Computed values

LAK on r2SCAN geometries predicts that an O atom (bonded to 2 In, 1 Ga and 1 Zn; 3.45 Å from the defect) at an O vacancy (charge +2; the missing O was bonded to 1 In, 2 Ga and 1 Zn; nearest metals Ga at 2.1 Å, Ga at 2.2 Å, In at 2.5 Å, Zn at 2.8 Å and Ga at 3.7 Å) in low-density a-InGaZnO4 model with ρ = 5.53 g·cm⁻³ (remark: such values missed their lab check; a learned potential made the glass) has a ¹⁷O quadrupolar coupling constant C_Q of 4.38 MHz.